Simulation summary

According to ωB97X-D3(BJ), gaseous BaI (name: barium monoiodide) (remark: the neutral has a lower form) has a Hirshfeld charge on the Ba atom of 0.40 e, a Hirshfeld charge on the I atom of -0.40 e, a Hirshfeld spin population on the Ba atom of 0.97 and a Hirshfeld spin population on the I atom of 0.03. At the ωB97X-D3(BJ) level, gaseous BaH2 (name: barium dihydride) shows a Hirshfeld charge on the Ba atom of 0.75 e and a Hirshfeld charge on each H atom of -0.38 e. According to ωB97X-D3(BJ), gaseous Ba(OH)⁺ (singlet, cation of: hydroxobarium) has a Hirshfeld charge on the Ba atom of 1.34 e and a Hirshfeld charge on the hydroxo ligand of -0.35 e. At the ωB97X-D3(BJ) level, gaseous BaMe⁻ (singlet, anion of: methylbarium) shows a Hirshfeld charge on the Ba atom of -0.44 e and a Hirshfeld charge on the methyl ligand of -0.56 e.